Calculated properties

## Ag3VSe4 [P-43m], neutral Se_i, 32-atom cell
r2SCAN meta-GGA results
maximum host-atom displacement: 0.843 Å

## LuScTa2O8 [C2], neutral Lu interstitial, 24-atom cell
r2SCAN meta-GGA results
maximum host-atom displacement: 0.367 Å

## Ca2RhN2 [I4/mmm], neutral H_i, 25-atom cell
r2SCAN meta-GGA results
maximum host-atom displacement: 0.049 Å

## In6GaN2As5 [R3m], neutral Ga interstitial, 42-atom cell
r2SCAN meta-GGA results
maximum host-atom displacement: 1.882 Å

## KGeF3 [P21/m], neutral K_i, 30-atom cell
DFT (PBEsol) results
maximum host-atom displacement: 0.796 Å

## MgTi5 [P-6m2], neutral Ti vacancy (site 2 of 3), 24-atom cell
r2SCAN meta-GGA results
maximum host-atom displacement: 0.139 Å

## Pt2Al [I4/mmm], neutral O interstitial, 27-atom cell
r2SCAN meta-GGA results
maximum host-atom displacement: 0.368 Å

## Mn3TeO8 [P2], neutral Li_i, 24-atom cell
r2SCAN meta-GGA results
maximum host-atom displacement: 0.140 Å

## Hf3ZrO8 [Pmm2], neutral Zr interstitial, 24-atom cell
r2SCAN meta-GGA results
maximum host-atom displacement: 0.191 Å

## NaBaGaF6 [P312], neutral H interstitial, 27-atom cell
HSE06 hybrid DFT results
maximum host-atom displacement: 0.060 Å

## La3Rh2Pt7 [C2/m], neutral Xe_i, 36-atom cell
r2SCAN meta-GGA results
maximum host-atom displacement: 2.117 Å

## Nb4NiInC2 [P-6m2], neutral Nb_i, 32-atom cell
r2SCAN meta-GGA results
maximum host-atom displacement: 0.460 Å

## LaCr2Si2C [P4/mmm], neutral O_i, 24-atom cell
r2SCAN meta-GGA results
maximum host-atom displacement: 0.148 Å

## BaCu2GaS4 [I-42m], neutral C_i, 32-atom cell
r2SCAN meta-GGA results
maximum host-atom displacement: 0.779 Å

## Hg3S2F2 [I213], neutral F_i, 28-atom cell
HSE06 hybrid DFT results
maximum host-atom displacement: 0.824 Å

## MnPd3 [P63/mmc], neutral O_i, 24-atom cell
r2SCAN meta-GGA results
maximum host-atom displacement: 0.200 Å

## Ba3Fe3Si2TaO14 [P321], neutral Si_i, 46-atom cell
r2SCAN meta-GGA results
remark: not the ground state
maximum host-atom displacement: 2.201 Å

## CeZn5 [P6/mmm], neutral H_i, 36-atom cell
DFT (PBEsol) results
maximum host-atom displacement: 0.132 Å

## K4CdBr6 [R-3c], neutral K_i, 44-atom cell
r2SCAN meta-GGA results
maximum host-atom displacement: 2.016 Å

## Hf2CrSi2 [P4/mbm], neutral O interstitial, 30-atom cell
DFT (PBEsol) results
maximum host-atom displacement: 0.088 Å

## Ti7Co3 [P63mc], neutral Ti_i, 40-atom cell
r2SCAN meta-GGA results
maximum host-atom displacement: 0.429 Å

## Ti3Co5 [Pbam], neutral H interstitial, 32-atom cell
r2SCAN meta-GGA results
remark: doubtful
maximum host-atom displacement: 0.138 Å

## Ru2CuAl3 [P4/nmm], neutral C_i, 24-atom cell
r2SCAN meta-GGA results
maximum host-atom displacement: 0.305 Å

## NaAuO2 [Cmcm], neutral O_i, 48-atom cell
r2SCAN meta-GGA results
maximum host-atom displacement: 1.229 Å

## Zr5Ge4 [P63/mcm], neutral H_i, 36-atom cell
r2SCAN meta-GGA results
maximum host-atom displacement: 0.165 Å

## MgMnBi2S4Cl2 [C2/m], neutral Cl_i, 30-atom cell
r2SCAN meta-GGA results
remark: not the ground state
maximum host-atom displacement: 0.784 Å

## HfPdNiAl [P-3m1], neutral Al interstitial, 32-atom cell
r2SCAN meta-GGA results
maximum host-atom displacement: 2.680 Å

## Sc2IrO6 [P42/mnm], neutral F_i, 36-atom cell
r2SCAN meta-GGA results
maximum host-atom displacement: 0.411 Å

## NiBi2O6 [Pnnm], neutral Ni interstitial, 36-atom cell
r2SCAN meta-GGA results
remark: doubtful
maximum host-atom displacement: 0.436 Å

## NiCu5Al6 [Cmmm], neutral Va_Al (next to 6 Al, 6 Cu and 2 Ni), 36-atom cell
r2SCAN meta-GGA results
maximum host-atom displacement: 0.231 Å

## Cr2NbMoN4 [P3m1], neutral N_i, 32-atom cell
r2SCAN meta-GGA results
remark: doubtful
maximum host-atom displacement: 0.724 Å

## Ti6PtIn [Pm-3], neutral O_i, 32-atom cell
r2SCAN meta-GGA results
maximum host-atom displacement: 0.162 Å